At the MS-B86bl level, SnTi3 (Pm-3m) (remark: doubtful) shows an avg. Fermi velocity v_F of 1.859 10⁵ m/s.